First-principles data

Compound & Space group & System & Theory & Surface energy [J m⁻²] \\
\hline
TaZn$_2$ & P6$_3$/mmc, #194 & (21$\bar{3}$0) face & DFT (r2SCAN) & 2.2 \\